Calculated properties

Task: estimate the result of a mean-field microkinetic model on RPBE//rev-vdW-DF2 (worse than guessing on published processes) for a thermal ALD process for MoSi2 with a MoO2Br2 dose, then a Si2H6 dose, on Mo/Si-terminated tetragonal MoSi2(110) (doses: 10 Pa for 2 s then 100 Pa for 10 s, with 5 s purges) (remark: this model missed its lab check; some by-products' volatility is assumed; no growth of MoSi2, with solid SiO2 favoured; that may be false, as this functional puts deposition too far uphill).
Answer: net Mo GPC at 100 °C 0.00 atoms/nm², net Si GPC at 100 °C 0.00 atoms/nm², net Mo GPC at 300 °C 0.00 atoms/nm², net Si GPC at 300 °C 0.00 atoms/nm², net Mo GPC at 400 °C 0.019 atoms/nm² and net Si GPC at 400 °C 0.038 atoms/nm²

Q: What does a mean-field microkinetic model on r2SCAN+rVV10//rev-vdW-DF2 (worse than guessing on published processes) give for thermal ALD of Mo2N on Mo/N-terminated β-Mo2N(001) from Mo((CH3)3CN)2(N(CH3)2)2, then (CH3)3CNH2 (doses: 10 Pa for 2 s then 100 Pa for 10 s, with 5 s purges) (remark: this model missed its lab check; the model lacks some of a nitride's states, so a lack of growth may be false; the model has no sink for the precursor's carbon, so any that stays limits growth; saturation is unsure, as dense layers rebuild the surface; no growth of Mo2N, with solid C favoured; that may be false, as this functional puts deposition too far uphill)?
A: The net Mo GPC at 400 °C is 0.00 atoms/nm² and the net N GPC at 400 °C is 0.00 atoms/nm².

Task: estimate the result of a mean-field microkinetic model on RPBE//rev-vdW-DF2 (worse than guessing on published processes) for Mo(CO)6/SiHCl3/H2 thermal ALD of Mo5Si3 (dosed in that order) on Si-terminated Mo5Si3(110) (doses: 10 Pa for 2 s then 100 Pa for 10 s then 100 Pa for 10 s, with 5 s purges) (remark: this model missed its lab check; growth from the precursor alone may be false; the model has no sink for the precursor's carbon, so any that stays limits growth; some by-products' volatility is assumed; no growth of Mo5Si3; that may be false, as this functional puts deposition too far uphill).
Answer: net Mo GPC at 100 °C 0.00 atoms/nm², net Si GPC at 100 °C 0.00 atoms/nm², net Mo GPC at 200 °C 0.00 atoms/nm², net Si GPC at 200 °C 0.00 atoms/nm², net Mo GPC at 300 °C 0.00 atoms/nm² and net Si GPC at 300 °C 0.00 atoms/nm²

Task: estimate the result of a mean-field microkinetic model on rev-vdW-DF2 (worse than guessing on published processes) for AB-type thermal ALD of Mo on the Mo(321) surface (A = MoO2(acac)2, B = Si2H6) (doses: 10 Pa for 2 s then 100 Pa for 10 s, with 5 s purges, acac: acetylacetonate) (remark: this model missed its lab check; every site acts as a step edge in the model; the precursor already loosens a ligand as it lands; the model has no sink for the precursor's carbon, so any that stays limits growth; saturation is unsure, as dense layers rebuild the surface; no growth of Mo, with solid MoSi2 favoured; that may be false, as this functional puts deposition too far uphill).
Answer: net Mo GPC at 300 °C 0.00 atoms/nm² and net Mo GPC at 400 °C 0.00 atoms/nm²